Calculated properties

Calculations on Pb3ZnSe2Te2 in #38 with LDA yield a Debye characteristic temperature from elastic data of 169.7 K. Calculations on Ca2HfTaN4 in #10 with PBEsol yield a Debye characteristic temperature from elastic data of 602.3 K. With r2SCAN, we obtain for LuTe in P-6m2 a Debye characteristic temperature from elastic data of 236.6 K. Calculations on NaLuPo2 in #166 with vdW-DF-C09 yield a Debye characteristic temperature from elastic data of 166.0 K. With PBEsol, we obtain for Cs4CuBr3 in #65 a Debye characteristic temperature from elastic data of 108.4 K. With PBEsol, we obtain for Rb3ScCl6 in #148 a Debye characteristic temperature from elastic data of 141.4 K. With PBEsol, we obtain for SrGeP2 in #122 a Debye characteristic temperature from elastic data of 236.5 K. Calculations on ordered InP0.4As0.4Sb0.2 in #44 with PBEsol yield a Debye characteristic temperature from elastic data of 241.7 K. With PBEsol, we obtain for ScGaAl2N4 in P-42m a Debye characteristic temperature from elastic data of 643.9 K. Calculations on Sr2CaZn in #99 with PBEsol yield a Debye characteristic temperature from elastic data of 203.1 K. With PBEsol, we obtain for AgSn2Sb in #166 a Debye characteristic temperature from elastic data of 173.1 K. With HSE06, we obtain for V2Al3Zn3 in #21 (remark: doubtful) a Debye characteristic temperature from elastic data of 484.8 K.